First-principles data

crystal	space group	case	method	result
EuPd3	Pm-3m	(111) surface, 9.5 Å film	HSEsol	E_vac − EF 3.48 eV
Ta₃Pd	#223	-	r²SCAN	electronic DOS in a window of about ±0.4 eV centered on the Fermi energy 0.958 states/eV per atom
Nb4GaSb2	I4/mcm	(101) surface, 11.2 Å film	HSE	E_vac − EF 3.96 eV
ScFeGe	#129	neutral vacancy on the scandium sublattice (VSc), 24-atom supercell, elemental reference states	r²SCAN	ΔEf 3.24 eV